First-principles data

* wurtzite GaN [P63mc]: DFT (r2SCAN) formation energy from the elements -0.65 eV/atom; vs measured: formation enthalpy -160 kJ/mol
* monoclinic In8N7Sb [Cm, no. 8]: DFT (PBE) theoretical energy band gap 0.00 eV
* rhombohedral GaAlNSb [R3m, no. 160]: rev-vdW-DF2 (remark: doubtful) electronic DOS in a window of about ±0.2 eV centered on the Fermi energy 0.247 states/eV per atom, avg. Fermi velocity v_F 9.150 10⁵ m/s
* monoclinic Cd3Te3O10 [P2_1, no. 4]: MACE-MPA-0+D3(BJ) (machine-learned potential) lowest zone-centre optic mode frequency (negative when imaginary) 43.07 cm⁻¹
* hexagonal BaCaTi2O6 [P-6m2, no. 187]: MACE-MPA-0 (machine-learned potential) mean atomic volume 14.0 Å^3/atom
* PrYAl4 [F-43m]: MACE-MPA-0 (machine-learned potential) mean atomic volume 21.2 Å^3/atom
* cubic Eu12Rh6Pb [Im-3, no. 204]: PBE+U maximum site-projected spin moment 6.780 Bohr magnetons
* rhombohedral Ca2SbF [R-3m, no. 166]: GLLB-SC (remark: doubtful) hole effective mass m_h* harmonically averaged over directions 0.647 m_0